DFT results

perovskite BaTiO3 with 1 substitutional Ti_Ba and 1 V_Ba in 8 formula units, lowest arrangement found, stress-free by r2SCAN+rVV10 (remark: not checked against measurements) -> energy relative to 0.75 perovskite BaTiO3 + 0.375 rutile TiO2 410.5 meV per formula unit